Crystal, Symmetry, Theory, Compression modulus [GPa]
In₂Li₅Mg, "R3̄m, no. 166", DFT (r2SCAN), 30
BrLaO, "P4/nmm, no. 129", DFT (r2SCAN), 42